Simulation summary

* Ru(0001) (clean surface), H2O adsorbed on a full inhibitor layer of 3-hexyne (bound by hexyne → C6H9* + ½ H2; 3.2 per nm²), simulation cell cross-section 1.57 nm²: r2SCAN+rVV10 shortest distance from the molecule's O to the surface's Ru 2.24 Å, net Bader charge on the adsorbed molecule 0.00 e